{"compound": "LaOsH8", "space_group": "I-4m2", "method": "a learned potential, which relaxed it where DFT didn't", "MLIP equilibrium volume V0 [Å³ per atom]": 7.49, "MLIP formation energy of the MLIP-relaxed structure [eV/atom]": -0.202, "ML-predicted energy above hull at the ML-relaxed geometry [meV per atom]": 110}